Calculated properties

NaAg2BiBr4Cl2 (space group No. 1) / TM (remark: doubtful: it includes the strain energy of another functional's geometry) / energy of mixing from NaAg2BiBr6 and NaAg2BiCl6 in the R3 structure: 1.810 meV/atom